First-principles data

[DFT (PBE)] ordered PbZr0.5Ti0.5O3 in P4/mmm: theoretical minimum direct energy gap = 1.650 eV
[HSE06@PBE] α-Ge3N4, +2% biaxial strain in the (10-10) plane: theoretical minimum direct energy gap = 3.492 eV
[DFT (PBE)] tetragonal PbTiO3 in P4mm, +1.6% biaxial strain in the (001) plane, other dimensions held (remark: doubtful: it relaxed to a cell whose proportions differ from the given one's by over 8%): theoretical minimum direct energy gap = 2.945 eV
[HSE06@PBE] CsRbI8 in Pc, +2% biaxial strain in the (001) plane, other dimensions held: theoretical minimum direct energy gap = 2.647 eV
[HSE06@PBE] CuPt-ordered In2PAs in R3m, +2% biaxial strain in the (0001) plane (remark: doubtful: the gap is so narrow that the bands may be crossed or inverted): theoretical minimum direct energy gap = 0.069 eV
[PW91] Br6GeMg2, 2D slab, on the lattice of Mg2SnBr6: theoretical minimum direct energy gap = 3.329 eV
[hybrid DFT (HSE06)] AlLiO2 in P63/mmc: theoretical minimum direct energy gap = 5.471 eV
[HSE06@PBE] Mo2SSe3 in P3m1, -1.5% biaxial strain in the (0001) plane: theoretical minimum direct energy gap = 1.889 eV